Calculated properties

gaseous Ir(chd)⁻, triplet, anion of: (1,3-cyclohexadiene)iridium by PBE0-D3(BJ)//ωB97X-D3(BJ) -> electronic energy of the singlet relative to the triplet 0.27 eV
gaseous V(O)H2⁻, triplet, anion of: dihydridooxovanadium by ωB97M-V//ωB97X-D3(BJ) (remark: the singlet is spin-contaminated, so the true gap is probably about twice this) -> electronic energy of the singlet relative to the triplet 0.36 eV